DFT results

Within optB86b-vdW, monoclinic BaNCSCl (P2₁/m) is found to have a calculated direct band gap of 4.106 eV.